LAK on r2SCAN geometries run on amorphous InGaZnO4 quenched at 270 K/ps, Ga atom (bonded to 4 O; 2.85 Å from the defect) at an O vacancy holding two H (charge +2; as one H on metal and a hydroxyl; the missing O was bonded to 2 Ga and 1 Zn; nearest metals Ga at 1.8 Å, Zn at 1.9 Å, Ga at 2.4 Å, In at 2.8 Å and Zn at 3.6 Å) (remark: such values missed their lab check; a learned potential made the glass; includes a lasting rearrangement of the glass) finished: quadrupole coupling C_Q of ⁷¹Ga = 14.7 MHz